Simulation summary

Zr<sub>3</sub>Mo<sub>4</sub>CrN<sub>8</sub> (P3m1); PBEsol (remark: doubtful); cell length a 2.910 Å; lattice constant c 22.65 Å; mass per unit volume 8.214 g/cm3; mean nearest-neighbour distance 2.169 Å; minimum first-shell coordination distance d<sub>min</sub> of Mo 2.156 Å; longest Mo bond length in the first coordination shell 2.195 Å
Li<sub>4</sub>CS<sub>6</sub>O (P31m); PBE; cell length a 5.668 Å; lattice constant c 6.808 Å; mass per unit volume 2.175 g/cm3; mean nearest-neighbour distance 2.046 Å
molybdenum(IV) selenide, ultrathin sheet; PBEsol; cell length a 3.269 Å; mean nearest-neighbour distance 2.517 Å; geometric thickness (center to center of the outermost atoms) 3.331 Å
Bi<sub>2</sub>RuFeO<sub>6</sub> (R3); PBE; cell length a 5.665 Å; lattice constant c 13.85 Å; mass per unit volume 8.683 g/cm3; mean nearest-neighbour distance 2.088 Å; minimum first-shell coordination distance d<sub>min</sub> of Fe 1.986 Å; longest Fe bond length in the first coordination shell 2.185 Å
AgCuAl (Imm2), +1% uniaxial strain along [001]; PBE; cell length a 3.148 Å; b-axis length 3.148 Å; lattice constant c 8.972 Å; mass per unit volume 7.413 g/cm3; mean nearest-neighbour distance 2.622 Å; minimum first-shell coordination distance d<sub>min</sub> of Cu 2.559 Å
Sr3V2TlO8 (Aem2); PBE+U; cell length a 12.93 Å; b-axis length 7.737 Å; lattice constant c 7.833 Å
Ag<sub>3</sub>Cu<sub>3</sub>Sn<sub>2</sub> (Pm), +1.6% uniaxial strain along [001]; PBEsol; cell length a 7.505 Å; b-axis length 4.465 Å; lattice constant c 7.778 Å; mass per unit volume 9.632 g/cm3; mean nearest-neighbour distance 2.740 Å; minimum first-shell coordination distance d<sub>min</sub> of Sn 2.749 Å
Fe<sub>2</sub>PtNi (Pmmm), +1% biaxial strain in the (001) plane; PBEsol; cell length a 2.641 Å; b-axis length 3.648 Å; lattice constant c 5.120 Å; mass per unit volume 12.30 g/cm3; mean nearest-neighbour distance 2.483 Å; minimum first-shell coordination distance d<sub>min</sub> of Pt 2.560 Å
MoRu (P-6m2), -3.6% biaxial strain in the (0001) plane; PBEsol; cell length a 2.641 Å; lattice constant c 4.498 Å; mass per unit volume 12.04 g/cm3; mean nearest-neighbour distance 2.641 Å; minimum first-shell coordination distance d<sub>min</sub> of Mo 2.641 Å; longest Mo bond length in the first coordination shell 2.717 Å
SrRuO3 (C2/m), +2% biaxial strain in the (100) plane; PBE; cell length a 9.658 Å; b-axis length 5.724 Å; lattice constant c 8.065 Å; mass per unit volume 5.923 g/cm3; mean nearest-neighbour distance 2.136 Å; minimum first-shell coordination distance d<sub>min</sub> of Ru 1.952 Å; vs experiment: unstrained SrRuO3 (orthorhombic, Pnma): density = 6.484 g/cm³
LaYGa<sub>2</sub>O<sub>6</sub> (P4/mmm); PBE; cell length a 3.877 Å; lattice constant c 7.750 Å; mass per unit volume 6.602 g/cm3; mean nearest-neighbour distance 2.089 Å
Pt3NiGeSi3 (Pm), at 2.5 GPa; PBEsol; cell length a 5.466 Å; b-axis length 3.552 Å; lattice constant c 5.880 Å; mass per unit volume 11.65 g/cm3; mean nearest-neighbour distance 2.374 Å; minimum first-shell coordination distance d<sub>min</sub> of Ni 2.347 Å